First-principles data

compound	symmetry	case	functional	remark	result
CaGa2As2	R-3m, no. 166	-	PBEsol	without LO-TO splitting	maximum zone-center phonon frequency (no LO-TO splitting) 274 cm-1
Hf2Ag	I4/mmm, no. 139	on the lattice of Ti2Ag	HSE06	-	electronic density of states near the Fermi level (within about 0.2 eV) 0.370 states/eV per atom; average electron speed at the Fermi level 6.203 10⁵ m/s